Simulation summary

r²SCAN gives As substituting for Si at the coincidence interface of tetragonal WSi2(110) with Si-terminated 3C-SiC(111) (substituting on the most compressed Si site, one solute atom per 0.71 nm², matched at 4:9 surface cells, rotated by 0.2°, SiC strained by -1.7% and -2.5%) (remark: not checked against measurements; an idealized interface, with no sites tried inside the SiC) a segregation energy relative to a substitutional site in bulk WSi2 (negative = favorable segregation) of -0.64 eV. GGA-PBEsol predicts that B substituting for Si at the coincidence interface of tetragonal WSi2(110) with N-terminated TiN(111) (one solute atom per 0.71 nm², matched at 4:9 surface cells, rotated by 0.2°, TiN strained by 1.2% and 0.4%) (remark: not checked against measurements; an idealized interface, with no sites tried inside the TiN) has an impurity segregation energy at the most favourable site with respect to a substitutional lattice site in bulk WSi2 (negative = exothermic) of -1.32 eV. r²SCAN gives Al substituting for Si at the (211) twin boundary in C11b WSi2 (substituting on the most compressed Si site, one solute atom per 0.85 nm²) (remark: not checked against measurements) a segregation energy relative to a substitutional site in bulk WSi2 (negative = favorable segregation) of 0.31 eV. r²SCAN gives W substituting for Si at the coincidence interface of tetragonal WSi2(110) with Ta-terminated WC-type TaN(0001) (substituting on the most open Si site, one antisite atom per 0.71 nm², matched at 4:9 surface cells, rotated by 0.2°, TaN strained by 3.1% and 2.3%) (remark: not checked against measurements; an idealized interface, with no sites tried inside the TaN) a segregation energy relative to a substitutional site in bulk WSi2 (negative = favorable segregation) of -3.03 eV.